First-principles data

With r²SCAN, we obtain for AlInGaPSb2 (C2221, #20) a conduction-band effective mass of 0.07 m₀.
With r²SCAN, we obtain for a neutral O vacancy (next to 2 Hf) in Ba2HfZrO6 (P4/mmm) (30-atom cell, from the pure elements) an E_form of 7.09 eV.
Calculations on the Zn2SSe (11-20) surface (R3m, #160) (film thickness 7.8 Å) with HSE06@PBE yield a calculated Eg^dir of 3.252 eV.
Calculations on an ultrathin sheet of nickel gallium sulfide (NiGa2S4) (P-3m1, #164) (1-layer slab) with r²SCAN+D3(BJ) (remark: not the ground state) yield an ionization energy of 4.84 eV.
Calculations on a neutral Al vacancy (V_Al) in intermetallic YPdAl (P31m, #157) (27-atom supercell) with PBEsol yield a density of states N(E) averaged over approximately EF ± 0.4 eV of 0.665 states/eV per atom.
Calculations on the intermetallic Fe2CoCu (110) surface (Pmmm, #47) (film thickness 8.0 Å) with LDA yield a surface formation energy of 2.62 J/m^2.
Calculations on the (100) surface of PbSnOF2 (Pmmn) (11.9 Å film) with PBEsol yield a calculated E_gap of 2.44 eV.
With PBEsol, we obtain for Al6AsP2Sb3 (Cm, #8) a calculated E_gap of 0.38 eV.
Calculations on the (110) surface plane of niobium tungsten silicide (NbW2Si6) (C2/m, #12) (film thickness 8.6 Å) with LDA (VWN) (remark: doubtful: it includes the strain energy of another functional's geometry) yield a surface formation energy of 2.61 J/m^2.
With PW91, we obtain for intermetallic Pt4Pd (C2/m, #12) (remark: doubtful: it includes the strain energy of another functional's geometry) an enthalpy of formation of 0.00 eV atom⁻¹.
With r²SCAN, we obtain for the GaAlTeO6 (100) surface (P-421m, #113) (film thickness 6.9 Å) an E_vac − E_CBM of 6.30 eV.
Calculations on zinc-blende SiGe (F-43m) with PET-OMat-S (machine-learned potential) yield an aggregate compressional wave velocity VP of 6.133 km s⁻¹, a transverse elastic wave velocity in the polycrystal of 3.736 km s⁻¹ and a ΘD (elastic) of 438.7 K.
Calculations on Ag on the Mg site (Ag_Mg) in β-NaFeO2-type magnesium silicon nitride (1 of 8 replaced) with HSE06+D3(BJ) (remark: doubtful) yield a net spin magnetisation per cell of 0.998 μ_B.
Calculations on Zn on the Ga site (Zn_Ga) (next to 1 Ga and 3 Se) in Ga2SeS (P-6m2, #187) (1 of 16 replaced) with PBE+D3(BJ) yield a substitutional energy of 0.97 eV.
With PBE, we obtain for a neutral Sn-on-Si antisite (site 3 of 4) in SnGeSi4N8 (Pm) (28-atom cell) an average outward breathing displacement of the defect's nearest neighbours of 0.231 Å and a largest atomic shift in the host crystal of 0.407 Å.
With PBEsol, we obtain for the scheelite-type lead tungstate (001) surface (film thickness 11.9 Å) a surface formation energy of 0.29 J/m^2.